Calculated properties

W on Si's site in a stack of amorphous SiO2 between W(110) electrodes with 1.8 more O per nm² (site 2.2 Å from the electrode's outer plane (interface 1), 4 O neighbours, 8.8×10¹³ /cm²) was studied in HSE06 (remark: one site in one model; the defect moves or rebonds away from this site; includes another atom's leaving its site; unstable Bader basins), where its change in the electrode's Bader electron count caused by the defect equals -0.13 and its QTAIM atomic charge of W equals 1.91 e.

Within r2SCAN, H_O in the Mo(110)/a-Al2O3/Mo(110) stack (0.9 Å from the outermost atomic plane of the electrode at interface 1, coordinated by 1 Al and 3 Mo, 8.9×10¹³ cm⁻²) (remark: one site in one model; the defect moves or rebonds away from this site) is found to have a change in the electrode's Bader electron count caused by the defect of 0.46, a nearest-neighbor distance of the H atom, to Mo of 1.87 Å and a QTAIM atomic charge of H of -0.53 e.

Si on Hf's site in a stack of monoclinic HfO2(010) between W(110) electrodes with 5.6 more O per nm² (2.0 Å from the electrode's outer plane at interface 1, at a site bonded to 6 O, 9.4×10¹³ per cm²) was studied in PBEsol (remark: one site in one model; includes another atom's leaving its site), where its change in the electrode's Bader electron count caused by the defect equals -0.40 and its QTAIM atomic charge of Si equals 2.27 e.

N_O in orthorhombic Hf0.5Zr0.5O2 between TiN(111) electrodes with 5.6 extra O per nm² (in Hf0.5Zr0.5O2 (orthorhombic), d = 4.0 Å from the outer electrode plane at interface 1, bonded neighbors 2 Hf + 1 Zr, 6.3x10^13 cm^-2) was studied in r2SCAN (remark: one site in one model), where its change in the electrode's Bader electron count caused by the defect equals -0.37, its QTAIM atomic charge of N equals -1.69 e and its nearest-neighbor distance of the N atom, to Hf equals 2.01 Å.

Within HSE06, an O vacancy in a stack of amorphous Ta2O5 between TiN(001) electrodes with 5.2 more O per nm² (1.9 Å from the electrode's outer plane at interface 2, at a site bonded to 1 Ta + 1 Ti, 8.6×10¹³ per cm²) (remark: one site in one model; only metastable here) is found to have a change in the electrode's Bader electron count caused by the defect of 0.81.

N on O's site in a stack of amorphous HfO2 between TiN(001) electrodes (2.4 Å from the electrode's outer plane at interface 1, at a site bonded to 2 Hf + 1 Ti, 8.6×10¹³ per cm²) was studied in LAK (remark: one site in one model; includes another atom's leaving its site), where its change in the electrode's Bader electron count caused by the defect equals -0.43 and its QTAIM atomic charge of N equals -1.79 e.

the Cl_O substitution in the TaN(001)/amorphous HfO2/TaN(001) sandwich (2.0 Å from the outermost atomic plane of the electrode at interface 1, coordinated by 3 Hf and 1 Ta, 8.0×10¹³ cm⁻²) was studied in r2SCAN (remark: one site in one model), where its change in the electrode's Bader electron count caused by the defect equals 0.33, its nearest-neighbor distance of the Cl atom, to Ta equals 2.46 Å and its QTAIM atomic charge of Cl equals -0.73 e.

La on Hf's site in a stack of amorphous HfO2 between Ti3AlC(001) electrodes (2.7 Å from the electrode's outer plane at interface 1, at a site bonded to 1 Al + 5 O, 7.2×10¹³ per cm²) was studied in PBEsol (remark: one site in one model), where its change in the electrode's Bader electron count caused by the defect equals -0.12 and its QTAIM atomic charge of La equals 1.90 e.

Within PBEsol, F_i in the W(110)-electrode/amorphous Al2O3/W(110)-electrode stack with 6.2 nm⁻² of excess O (1.8 Å from the terminating plane of the electrode at interface 1, density per area 8.8×10¹³ cm⁻²) (remark: one site in one model) is found to have a change in the electrode's Bader electron count caused by the defect of -0.56 and a QTAIM atomic charge of F of -0.79 e.

interstitial oxygen in a monoclinic ZrO2(010) stack between TiN(001) electrodes, enriched by 5.5 O per nm² (1.8 Å from the terminating plane of the electrode at interface 2, density per area 9.2×10¹³ cm⁻²) was studied in r2SCAN (remark: one site in one model; the defect moves or rebonds away from this site), where its change in the electrode's Bader electron count caused by the defect equals -0.87, its nearest-neighbor distance of the O atom, to Ti equals 1.76 Å and its QTAIM atomic charge of O equals -1.11 e.

Within LAK, H on O's site in a stack of orthorhombic Hf0.5Zr0.5O2 between W(001) electrodes with 6.0 more O per nm² (1.2 Å from the outermost atomic plane of the electrode at interface 1, coordinated by 1 W and 2 Zr, 7.5×10¹³ cm⁻²) (remark: one site in one model; the defect moves or rebonds away from this site; includes another atom's leaving its site) is found to have a change in the electrode's Bader electron count caused by the defect of 0.44 and a QTAIM atomic charge of H of -0.56 e.

Within HSE06, H-for-O substitution in the TiN(001)/a-Al2O3/TiN(001) stack (excess O: 5.2 nm⁻²) (1.8 Å from the outermost atomic plane of the electrode at interface 1, coordinated by 2 Al and 1 Ti, 8.6×10¹³ cm⁻²) (remark: one site in one model) is found to have a change in the electrode's Bader electron count caused by the defect of 0.44 and a QTAIM atomic charge of H of -0.73 e.